{"compound": "ruthenium beryllium oxide (Ru3BeO)", "space_group": "P3m1, #156", "system": "spin-paired calculation", "method": "r2SCAN", "calculated density [g cm⁻³]": 9.96, "cohesive energy per atom [eV atom⁻¹]": 6.23, "DOS at EF [per eV per atom]": 0.501}
{"compound": "sodium nickel oxide (Na3Ni2O6)", "space_group": "C2/m, #12", "method": "r2SCAN", "calculated density [g cm⁻³]": 3.98, "cohesive energy per atom [eV atom⁻¹]": 3.88, "DOS at EF [per eV per atom]": 0.287}
{"compound": "LaAl3SiC4", "space_group": "I4/m", "method": "r2SCAN", "calculated density [g cm⁻³]": 4.41, "energy relative to the most stable decomposition products [meV per atom]": 8, "cohesive energy per atom [eV atom⁻¹]": 5.86}
{"compound": "yttrium nickel antimonide (Y5Ni2Sb)", "space_group": "I4/mcm, #140", "method": "r2SCAN", "calculated density [g cm⁻³]": 5.79, "energy relative to the most stable decomposition products [meV per atom]": 8, "cohesive energy per atom [eV atom⁻¹]": 4.61, "DOS at EF [per eV per atom]": 0.81}
{"compound": "NaCaMgCo2Ge2", "space_group": "P4/nmm", "method": "PBEsol", "calculated density [g cm⁻³]": 4.17, "energy relative to the most stable decomposition products [meV per atom]": 35, "DOS at EF [per eV per atom]": 0.49}
{"compound": "Ti3Si5Sb", "space_group": "Pmmn, #59", "method": "r2SCAN", "calculated density [g cm⁻³]": 4.87, "energy relative to the most stable decomposition products [meV per atom]": 11, "cohesive energy per atom [eV atom⁻¹]": 4.97, "DOS at EF [per eV per atom]": 0.28}
{"compound": "ordered RbMg0.5Zn0.5MnAs2", "space_group": "C222, #21", "method": "r2SCAN", "calculated density [g cm⁻³]": 4.34, "energy relative to the most stable decomposition products [meV per atom]": 30, "cohesive energy per atom [eV atom⁻¹]": 2.86, "DOS at EF [per eV per atom]": 0.32}
{"compound": "K3Sc10S15", "space_group": "C2/m", "method": "r2SCAN", "calculated density [g cm⁻³]": 2.75, "energy relative to the most stable decomposition products [meV per atom]": 24, "cohesive energy per atom [eV atom⁻¹]": 5.23, "DOS at EF [per eV per atom]": 0.29}
{"compound": "cobalt nickel silicide (CoNiSi2)", "space_group": "P2_1/m, #11", "method": "r2SCAN", "calculated density [g cm⁻³]": 6.16, "energy relative to the most stable decomposition products [meV per atom]": 30, "cohesive energy per atom [eV atom⁻¹]": 5.13, "DOS at EF [per eV per atom]": 0.33}
{"compound": "magnesium ruthenium tungsten oxide (Mg3RuW4O16)", "space_group": "P-1, #2", "method": "r2SCAN+U", "calculated density [g cm⁻³]": 7.31, "energy relative to the most stable decomposition products [meV per atom]": 100}
{"compound": "calcium hafnium oxide (Ca2Hf7O16)", "space_group": "P-31m, #162", "method": "r2SCAN", "calculated density [g cm⁻³]": 8.58, "energy relative to the most stable decomposition products [meV per atom]": 69, "cohesive energy per atom [eV atom⁻¹]": 7.44, "experimental value": "Ca2Hf7O16 (R-3): density = 8.346 g/cm³ (powder)"}
{"compound": "HgScIO6", "space_group": "P-31c, #163", "method": "r2SCAN+D4", "calculated density [g cm⁻³]": 6.62, "energy relative to the most stable decomposition products [meV per atom]": -10}